First-principles data

[DFT (r2SCAN)] AlScN2 (space group Cm, #8): computed band gap E_g = 3.48 eV